At the hybrid DFT (HSE06) level, Ba3SrTa2O9 in No. 164 shows a computed min. direct gap of 5.12 eV, a mass per unit volume of 7.15 g/cm^3 and an energy relative to the most stable decomposition products of 14 meV atom⁻¹.
According to optB86b-vdW, Mn3N in P6322 has an E_form of -0.3 eV per atom. As measured, Mn3N (phase not stated) has a formation enthalpy of -31.2 kcal/mol (298 K).
At the DFT (r2SCAN) level, Y6Bi17CoO36 in No. 1 (remark: the magnetic order is undecided) shows a max. atomic moment of 2.73 μ_B, a net magnetization of 0.05 T and an E(lowest non-FM order) − E(FM) of 0.0 meV per magnetic atom.
According to hybrid DFT (HSE06), In2GeS in No. 122 has a computed min. direct gap of 0.69 eV and a computed band gap with SOC of 0.67 eV.
At the DFT (r2SCAN) level, PdZnIn in No. 62 shows a shear elastic modulus of 38 GPa and a Young modulus of 102 GPa.
According to DFT (r2SCAN), BaBi2O6 in No. 162 has a bulk modulus K of 77 GPa.
At the DFT (r2SCAN) level, Sr9Ca17ZnO27 in R3m shows an atomic volume of 15 Å3/atom.
According to the study of adsorption in HSE06 (starting from r²SCAN's structures), a (31-2)-oriented Sc4TaN5 surface in No. 12 has an O adsorption energy (HSE06) of -1.097 eV.
According to DFT (r2SCAN), Ga4GeSb2Se in No. 82 has a net magnetic moment μ of 0.0 μ_B/atom.
According to DFT (r2SCAN), Sr3NbO6 in No. 14 has an E_form of -2.9 eV per atom.
At the DFT (r2SCAN) level, Ir7Al in No. 225 shows an E_form of -0.2 eV per atom.
According to hybrid DFT (HSE06), SrLa2Sc2O7 in I4/mmm has a computed band-gap energy of 5.0 eV.